ordered Sr0.5Ca0.5Se in P4/nmm, La on the Ca site, in the growth that favours it most by r²SCAN+rVV10 with HSE06 band edges (remark: further charges may be stable) => E_f(q = +1, EF = E_VBM) -2.33 eV, E_f(q = 0, EF = E_VBM) 0.62 eV
β-Ca3Al2N4, La on the Ca site, site 8f at 0.12 0.36 0.55, in the growth that favours it most by r²SCAN with HSE06 band edges (remark: further charges may be stable) => E_f(q = +1, EF = E_VBM) -1.67 eV
ordered ZnTe0.125Se0.875 in F-43m, interstitial H, in the growth that favours it most by r²SCAN with HSE06 band edges => E_f(q = +1, EF = E_VBM) 0.91 eV, E_f(q = 0, EF = E_VBM) 2.77 eV, E_f(q = -1, EF = E_VBM) 3.60 eV
wurtzite-stannite Cu2HgGeS4 in Pmn21, Al on the Ge site, in the growth that favours it most by r²SCAN with HSE06 band edges => E_f(q = 0, EF = E_VBM) 0.97 eV, E_f(q = -1, EF = E_VBM) 1.02 eV
Al2Ge2O7 in C2/c, Ge on Al's site, in the growth that favours it most by r²SCAN with HSE06 band edges => E_f(q = +1, EF = E_VBM) -2.65 eV, E_f(q = -1, EF = E_VBM) 6.16 eV
LiZn(CO3)(OH) in Pmn21, F on O's site, site 2a at 0 0.53 0.94, in the growth that favours it most by r²SCAN with HSE06 band edges => E_f(q = +1, EF = E_VBM) -1.40 eV, E_f(q = -1, EF = E_VBM) 6.23 eV
MgZn2N2 (magnesium zinc nitride) in P-3m1, Zn on the N site, in equilibrium with the phases into which the crystal would decompose by r²SCAN with HSE06 band edges (remark: further charges may be stable) => E_f(q = +3, EF = E_VBM) 0.81 eV, E_f(q = +2, EF = E_VBM) 1.90 eV, E_f(q = +1, EF = E_VBM) 3.17 eV
AlSiP3 in Pnma, missing Si atom, in the growth that favours it most by r²SCAN with HSE06 band edges => E_f(q = +2, EF = E_VBM) 1.38 eV, E_f(q = +1, EF = E_VBM) 2.00 eV